Calculated properties

1. low-density amorphous structure of InGaZnO₄ at 4.75 grams per cubic centimetre, Ga atom (bonded to 4 O at 1.77 to 1.88 Å), defect-free, melt-quenched sample 7: HSE06 on r2SCAN geometries (remark: such values missed their lab check; a learned potential made the glass) quadrupole coupling C_Q of ⁷¹Ga -23.7 MHz
2. a-Ga₂O₃, Ga atom (bonded to 5 O; 3.83 Å from the defect) at an O vacancy holding one H (charge -1; as H on metal; the missing O was bonded to 3 Ga; nearest metals Ga at 1.6 Å, Ga at 1.6 Å, Ga at 2.1 Å, Ga at 3.3 Å and Ga at 3.4 Å): r²SCAN (remark: such values missed their lab check; a learned potential made the glass; metals trap two of the electrons, and in HSE06 such forms are almost never as stable as charge +1) quadrupole coupling C_Q of ⁷¹Ga -15.2 MHz, field-gradient asymmetry η 0.62
3. a-In–Ga–Zn–O with cation ratio In:Ga:Zn = 1:1:2, Ga atom (bonded to 4 O; 3.97 Å from the defect) at an O vacancy (charge 0; the missing O was bonded to 2 Ga and 1 Zn; nearest metals Ga at 1.5 Å, Ga at 1.8 Å, Ga at 3.2 Å, Zn at 3.3 Å and Zn at 3.4 Å): LAK on r2SCAN geometries (remark: such values missed their lab check; a learned potential made the glass; includes a lasting rearrangement of the glass) quadrupole coupling C_Q of ⁷¹Ga -25.3 MHz
4. a-In–Ga–Zn–O with cation ratio In:Ga:Zn = 2:2:1, Ga atom (bonded to 4 O; 3.71 Å from the defect) at interstitial H (charge -1; as H on metal; nearest metals In at 1.7 Å, Ga at 2.5 Å, Ga at 2.6 Å, Ga at 3.3 Å and Ga at 3.3 Å): r²SCAN (remark: such values missed their lab check; a learned potential made the glass; the structure isn't a minimum in HSE06; usually not the lowest form at this charge) quadrupole coupling C_Q of ⁷¹Ga -21.2 MHz, field-gradient asymmetry η 0.15
5. amorphous In-Ga-Zn oxide (In:Ga:Zn = 1:2:1), Ga atom (bonded to 4 O at 1.84 to 1.85 Å), defect-free, quenched sample 1: LAK on r2SCAN geometries (remark: such values missed their lab check; a learned potential made the glass) quadrupole coupling C_Q of ⁷¹Ga 10.8 MHz
6. amorphous In-Ga-Zn oxide (In:Ga:Zn = 4:2:3), Ga atom (bonded to 4 O at 1.81 to 1.97 Å), defect-free, quenched sample 5: r²SCAN (remark: such values missed their lab check; a learned potential made the glass) quadrupole coupling C_Q of ⁷¹Ga 17.3 MHz, field-gradient asymmetry η 0.30
7. a-Ga-Zn-O (cation ratio Ga:Zn = 2:1), Ga atom (bonded to 4 O; 2.59 Å from the defect) at interstitial H (charge -1; as H on metal; nearest metals Ga at 1.6 Å, Ga at 1.9 Å, Ga at 2.6 Å, Zn at 2.7 Å and Zn at 3.2 Å): HSE06 on r2SCAN geometries (remark: such values missed their lab check; a learned potential made the glass; usually not the lowest form at this charge) quadrupole coupling C_Q of ⁷¹Ga -13.9 MHz
8. a-In–Ga–Zn–O with cation ratio In:Ga:Zn = 3:1:1, Ga atom (bonded to 5 O; 3.61 Å from the defect) at an O vacancy holding one H (charge +1; as H on metal; the missing O was bonded to 3 In; nearest metals In at 2.1 Å, In at 2.1 Å, In at 2.1 Å, Ga at 3.5 Å and In at 3.8 Å): HSE06 on r2SCAN geometries (remark: such values missed their lab check; a learned potential made the glass) quadrupole coupling C_Q of ⁷¹Ga -14.5 MHz
9. amorphous Ga-Zn oxide (Ga:Zn = 5:1), Ga atom (bonded to 4 O; to 5 O without the defect; 3.82 Å from the defect) at interstitial H (charge -1; as H on metal; nearest metals Ga at 1.5 Å, Ga at 1.8 Å, Ga at 3.0 Å, Ga at 3.1 Å and Ga at 3.2 Å): HSE06 on r2SCAN geometries (remark: such values missed their lab check; a learned potential made the glass; usually not the lowest form at this charge) quadrupole coupling C_Q of ⁷¹Ga 15.4 MHz
10. a-In-Ga-O (cation ratio In:Ga = 1:1), Ga atom (bonded to 5 O at 1.88 to 2.07 Å), defect-free, melt-quenched sample 1: r2SCAN with semicore states (remark: such values missed their lab check; a learned potential made the glass) quadrupole coupling C_Q of ⁷¹Ga 17.5 MHz
11. amorphous In-Ga-Zn oxide (In:Ga:Zn = 1:4:1), Ga atom (bonded to 5 O at 1.87 to 2.09 Å), defect-free, quenched sample 2: HSE06 on r2SCAN geometries (remark: such values missed their lab check; a learned potential made the glass) quadrupole coupling C_Q of ⁷¹Ga 17.6 MHz
12. amorphous In-Ga-Zn oxide (In:Ga:Zn = 1:3:6), Ga atom (bonded to 4 O; to 5 O without the defect; 2.31 Å from the defect) at an O vacancy holding one H (charge +1; as H on metal; the missing O was bonded to 2 Ga and 1 Zn; nearest metals Ga at 1.8 Å, Zn at 2.3 Å, Ga at 2.3 Å, Zn at 3.1 Å and Ga at 3.1 Å): HSE06 on r2SCAN geometries (remark: such values missed their lab check; a learned potential made the glass) quadrupole coupling C_Q of ⁷¹Ga 23.9 MHz